First-principles data

clean TiN (100) facet, reaction [C4H7O2]* + Ru(tmm)(CO)3 → [C4H7O2]Ru(tmm)(CO)2* + CO (Ru(tmm)(CO)3 = tricarbonyl(trimethylenemethane)ruthenium) at a full inhibitor layer of butanoic acid (bound by nPrCOOH → C4H7O2* + ½ H2; 5.6 per nm²), cell footprint 1.78 nm² | r2SCAN+rVV10 (remark: not checked against measurements; from a constrained structure, not a true saddle) | transition-state level, with the zero of energy at the separated reactants: 6.88 eV
a-HfO2 with an OH site density of 6.7 sites/nm², reaction HfCl4 → HfCl3* + Cl* at a full inhibitor layer of dichlorodimethylsilane (bound by SiMe2Cl2 + H* → SiC2H6Cl* + HCl; 3.3 per nm²), at a gas pressure of 10 Pa, in a 1.19 nm² simulation cell | transition-state theory on ωB97M-V//r2SCAN+rVV10 (remark: not checked against measurements; an unconfirmed saddle; one patch of a glass that a learned potential made; with estimated vibrations) | log10(k/s⁻¹) from the adsorbed state at 250 °C: -4.6
clean Cu(111), Si2Cl6 adsorbed on a full inhibitor layer of aniline (bound by aniline → C6H6N* + ½ H2; 5.4 per nm²), less one molecule per cell,, at a gas pressure of 10 Pa, in a 1.48 nm² simulation cell | transition-state theory on rev-vdW-DF2//r2SCAN+rVV10 (remark: not checked against measurements; with estimated vibrations) | log10 of the equilibrium site occupancy (fraction of sites) by the intact molecule at 400 °C, neglecting reactions: -11.6
clean W(110), reaction MoCl5 → MoCl4* + Cl* at a full inhibitor layer of octylphosphonic acid (bound by OctPO3H2 → PC8H18O3* + ½ H2; 5.4 per nm²), cell footprint 1.48 nm² | optB88-vdW//r2SCAN+rVV10 (remark: not checked against measurements; includes a rearrangement of the surface; the inhibitors move aside, over an unknown barrier) | ΔE_rxn (separated reactants → adsorbed products): -1.45 eV
dried a-SiO2 with strained, exposed Si sites and 1.4 free OH/nm², reaction RuCp2 → Ru(C5H5)* + C5H5* (opening one of the surface's Si-O bonds; RuCp2 = bis(cyclopentadienyl)ruthenium), cell footprint 1.45 nm² | HSE06-D3(BJ)//r2SCAN+rVV10 (remark: r2SCAN+rVV10 missed its lab check on barriers; an unconfirmed saddle; one patch of a glass that a learned potential made; the slab has a lower form) | E_TS − E_IS, with the adsorbed state as initial state (IS): 1.24 eV | transition-state level, with the zero of energy at the separated reactants: 0.35 eV
clean Ru(0001), reaction Ru(acac)3 → Ru(acac)2* + acac* (Ru(acac)3 = tris(acetylacetonato)ruthenium) at a full inhibitor layer of bis(dimethylamino)dimethylsilane (bound by SiMe2(NMe2)2 → SiC6H17N2* + ½ H2; 1.9 per nm²), at a gas pressure of 10 Pa, in a 1.57 nm² simulation cell | transition-state theory on r2SCAN+rVV10 (remark: not checked against measurements; a structure isn't fully relaxed; a surface atom is drawn up, over an unknown barrier; from a constrained structure, not a true saddle; with estimated vibrations) | log10 of the frequency factor for reaction of the adsorbed molecule in s⁻¹ at 250 °C: 8.6 | log10(k/s⁻¹) from the adsorbed state at 250 °C: -43.8
Ge(100)-(2×1), with one H on each dimer atom, reaction Ge-H* + HfCl4 → Ge-HfCl3* + HCl, 1.28 nm² cell | HSE06-D3(BJ)//r2SCAN+rVV10 (remark: not checked against measurements) | ΔE_rxn (separated reactants → adsorbed products): 0.44 eV | reaction energy between isolated reactants and isolated products: 0.86 eV | by-product desorption energy: 0.42 eV
clean a-Al2O3 surface, reaction Ru(tmm)(CO)3 → Ru(tmm)(CO)2* + CO (Ru(tmm)(CO)3 = tricarbonyl(trimethylenemethane)ruthenium) at a full inhibitor layer of (dimethylamino)trimethylsilane (bound by SiMe3(NMe2) → SiC4H12N* + CH3*; 0.9 per nm²), cell footprint 1.11 nm² | r2SCAN+rVV10 (remark: an unconfirmed saddle; one patch of a glass that a learned potential made) | Bader atomic charge of the O atom taking part in the reaction, at the transition state: -1.64 e | Bader atomic charge of the Ru atom taking part in the reaction, at the transition state: 0.86 e | Bader atomic charge of the C atom taking part in the reaction, at the transition state: 1.14 e